Computed values

* HfSiC2 (space group P3m1), (11-20) surface, 5.0 Å film: PW91 electron affinity 3.2 eV
* BiTaNbGe2Sb (space group Imm2): GGA-PBEsol density 10.77 g/cm³, mean distance to the nearest neighbour 2.757 Å, lattice constant a 5.296 Å, lattice constant b 5.296 Å, lattice constant c 16.50 Å, mean distance from Nb to its 9 nearest neighbours 2.844 Å